AlW4Ti5 (P4/mmm, No. 123) was studied in EAM (force field), where its c44 equals 98.42 GPa, its Voigt-Reuss-Hill Poisson ratio ν_VRH equals 0.317, its speed of sound (longitudinal, polycrystalline) equals 5.303 km s⁻¹, its shear sound speed (polycrystalline) equals 2.746 km s⁻¹ and its Debye temperature from elastic constants equals 357.0 K. Nb3Al2Mo3 (Immm) was studied in HSE06 hybrid DFT, where its density of electronic states g(E) within roughly 0.2 eV on either side of the Fermi level equals 0.401 states/eV per atom.